Q: What does rev-vdW-DF2 give for orthorhombic AuNCO [Cmcm, No. 63] (remark: doubtful)?
A: The hole mass (harmonic mean over directions) is 0.505 m_e.